First-principles data

Crystal & Symmetry & Case & Theory & Result \\
\hline
L21 TiCu$_2$Al & - & - & r²SCAN & density of electronic states g(E) within roughly 0.2 eV on either side of the Fermi level 0.385 states/eV per atom; mean Fermi velocity ⟨v$_F$⟩ 5.496 10⁵ m/s \\
FeRh$_2$In & P4/mmm, no. 123 & parallel magnetic moments & GGA-PBEsol & volume 15 Å3/atom \\
B$_4$N$_3$As & Amm2, no. 38 & - & GGA-PBEsol & volume 8 Å3/atom \\
SbOI & P4/nmm, no. 129 & - & rev-vdW-DF2 & calculated minimum direct band gap 1.515 eV \\
NaSbV4O12 & P-1 & +3% biaxial strain in the (001) plane & vdW-DF-cx & electron band mass 3.05 mₑ \\
TlPbBr$_3$ & I4/mcm, no. 140 & - & PET-OMAD-S (machine-learned potential) & volume 37 Å3/atom \\
C$_6$H$_2$F$_4$O$_2$ & P2$_1$/c, no. 14 & at a pressure of 0.5 GPa & r2SCAN+D3(BJ) & volume 10 Å3/atom \\
MoReTe$_4$ & P-6m2, no. 187 & at a pressure of 6 GPa & r²SCAN & calculated bandgap energy 0.0 eV \\
Au2CuBi & P4/mmm & - & PET-MAD-S 1.6 (machine-learned potential) & Voigt–Reuss–Hill shear modulus 19.20 GPa; Young's modulus (Voigt–Reuss–Hill average) 54.41 GPa; c$_{11}$ 127.2 GPa; c$_{12}$ 105.6 GPa; c$_{13}$ 94.97 GPa; c$_{33}$ 134.4 GPa \\
In2GaAlN4 & Imm2 & +2% biaxial strain in the (001) plane, other dimensions held & PBEsol+D3 & hole eff. mass (directional harmonic avg.) 0.711 mₑ \\
Mg$_2$ZnSb$_2$ & Ibam, no. 72 & - & PET-OMat-S (machine-learned potential) & wavenumber of the lowest-lying optical phonon at the Brillouin zone centre (negative if imaginary) 49.29 1/cm \\
ordered Ga$_{0.8}$Al$_{0.2}$P & R3m, no. 160 & - & r²SCAN & hole eff. mass (directional harmonic avg.) 0.252 mₑ \\
Pt$_2$Al$_3$ & P-3m1, no. 164 & shear strain of +1.5% between the [0001] and [1-100] directions & r²SCAN & nearest-neighbor distance averaged over all atoms 2.510 Å; smallest first-neighbour distance of platinum 2.494 Å; largest Pt–ligand distance in the first coordination shell 2.986 Å \\
YAgSSe & P2$_1$, no. 4 & at a pressure of 8 GPa & AM05 & electron band mass 0.55 mₑ \\
CoRhBr$_6$ & R-3, no. 148 & - & r²SCAN & net spin moment 0.5 μ_B/atom \\
MgAgZn$_2$S$_4$ & Ama2, no. 40 & - & r²SCAN & volume 21 Å3/atom \\